Calculated properties

Ti6NbRu5 in No. 71 was studied in DFT (r2SCAN), where its nearest neighbours (Ti–Ru) equals 2.63 Å and its nearest neighbours (Ti–Nb) equals 2.70 Å.
Within DFT (r2SCAN), LaRhPdGe2 in No. 129 is found to have a nearest neighbours (Rh–Ge) of 2.49 Å, a nearest neighbours (Pd–Ge) of 2.53 Å and a nearest neighbours (La–Pd) of 3.25 Å.
ZrRhPd in No. 8 was studied in DFT (r2SCAN), where its nearest neighbours (Zr–Rh) equals 2.71 Å, its nearest neighbours (Zr–Pd) equals 2.73 Å and its nearest neighbours (Pd–Pd) equals 2.79 Å.
Within DFT (r2SCAN), Tl2BaIrO6 in No. 31 is found to have a nearest neighbours (Ir–O) of 1.94 Å, a nearest neighbours (Tl–O) of 2.31 Å and a nearest neighbours (Ba–O) of 2.51 Å.
Within r2SCAN+rVV10, BaCaGeS4 in No. 11 is found to have a nearest neighbours (Ge–S) of 2.18 Å, a nearest neighbours (Ca–S) of 2.84 Å and a nearest neighbours (Ba–S) of 3.06 Å.
CaMg5Pd2 in No. 71 was studied in DFT (r2SCAN), where its nearest neighbours (Mg–Pd) equals 2.61 Å and its nearest neighbours (Ca–Pd) equals 3.20 Å.
Within DFT (r2SCAN), AgGaO(SeO4) in No. 15 is found to have a nearest neighbours (Se–O) of 1.65 Å, a nearest neighbours (Ga–O) of 1.81 Å and a nearest neighbours (Ag–O) of 2.35 Å.
Within DFT (r2SCAN), BaSrCa2In2 in P-3m1 is found to have a nearest neighbours (Ca–In) of 3.28 Å, a nearest neighbours (Sr–Ca) of 3.71 Å and a nearest neighbours (Ba–In) of 3.92 Å.
Within r2SCAN+U+rVV10, NaMnGe2Cl8 in No. 2 is found to have a nearest neighbours (Mn–Cl) of 2.29 Å, a nearest neighbours (Ge–Cl) of 2.30 Å and a nearest neighbours (Na–Cl) of 2.73 Å.
Within DFT (r2SCAN), Zr3Co2Ga4 in C2/m is found to have a nearest neighbours (Co–Ga) of 2.36 Å, a nearest neighbours (Zr–Co) of 2.72 Å and a nearest neighbours (Zr–Ga) of 2.86 Å.
Ba5Te4I in No. 71 was studied in r2SCAN+rVV10, where its nearest neighbours (Ba–Te) equals 3.40 Å and its nearest neighbours (Ba–I) equals 3.49 Å.
CrMn2Pt in No. 123 was studied in DFT (r2SCAN), where its nearest neighbours (Cr–Mn) equals 2.70 Å and its nearest neighbours (Mn–Pt) equals 2.70 Å.
Sc2NiPt in No. 225 was studied in DFT (r2SCAN), where its nearest neighbours (Sc–Ni) equals 2.79 Å and its nearest neighbours (Sc–Pt) equals 2.79 Å.
K2MgH2F2 in I4/mmm was studied in DFT (r2SCAN), where its nearest neighbours (Mg–H) equals 1.96 Å, its nearest neighbours (Mg–F) equals 2.02 Å and its nearest neighbours (K–F) equals 2.64 Å.
Y5Pd2Pt in No. 140 was studied in DFT (r2SCAN), where its nearest neighbours (Pd–Pd) equals 2.71 Å, its nearest neighbours (Y–Pd) equals 2.84 Å and its nearest neighbours (Y–Pt) equals 3.08 Å.
Within r2SCAN+rVV10, RbVPS5 in No. 12 is found to have a nearest neighbours (P–S) of 1.96 Å, a nearest neighbours (V–S) of 2.22 Å and a nearest neighbours (Rb–S) of 3.32 Å.
Within DFT (r2SCAN), MnAu4Zn2 in No. 139 is found to have a nearest neighbours (Au–Zn) of 2.73 Å and a nearest neighbours (Mn–Au) of 2.73 Å.
Y2MnCuC in P4/mmm was studied in DFT (r2SCAN), where its nearest neighbours (Mn–C) equals 1.94 Å, its nearest neighbours (Y–C) equals 2.46 Å and its nearest neighbours (Y–Cu) equals 3.13 Å.
ZrTiAu4 in No. 123 was studied in DFT (r2SCAN), where its nearest neighbours (Au–Au) equals 2.79 Å, its nearest neighbours (Ti–Au) equals 2.84 Å and its nearest neighbours (Zr–Au) equals 2.90 Å.
Within DFT (r2SCAN), Na3EuF6 in No. 148 is found to have a nearest neighbours (Na–F) of 2.22 Å and a nearest neighbours (Eu–F) of 2.24 Å.
CaNiGeN in No. 129 was studied in DFT (r2SCAN), where its nearest neighbours (Ge–N) equals 1.81 Å, its nearest neighbours (Ni–Ge) equals 2.34 Å and its nearest neighbours (Ca–N) equals 2.37 Å.
Within r2SCAN+U, Mg14NiVO16 in No. 123 is found to have a nearest neighbours (Mg–O) of 2.06 Å, a nearest neighbours (Ni–O) of 2.11 Å and a nearest neighbours (V–O) of 2.11 Å.
Within DFT (r2SCAN), Hf3Si in No. 139 is found to have a nearest neighbours (Hf–Hf) of 2.92 Å and a nearest neighbours (Hf–Si) of 2.92 Å.
Within DFT (r2SCAN), YScPt2Ga2 in No. 164 is found to have a nearest neighbours (Pt–Ga) of 2.54 Å, a nearest neighbours (Sc–Ga) of 2.91 Å and a nearest neighbours (Y–Pt) of 3.15 Å.